First-principles data

| Crystal | Symmetry | System | Method | Result |
|---|---|---|---|---|
| matlockite-type BaFI(100) surface | - | 6.9 Å film | BLYP | electron affinity 1.43 eV |
| Y₄AsSe₃ | Cmmm, No. 65 | neutral selenium-site vacancy (site 2 of 2), 32-atom cell, from the pure elements | PET-OMat-S (machine-learned potential) | formation energy E_f 3.87 eV |
| 1T-HfS2 | P-3m1 | sheet, 3 layers | MS2 | ionization potential 6.65 eV |
| MnCu₂Ga | P4/mmm, No. 123 | neutral copper on the gallium site, 32-atom cell | PBEsol+DMFT | maximum PM-phase persistent d-shell moment 3.214 μ_B; maximum instantaneous local moment of a d shell 3.414 μ_B |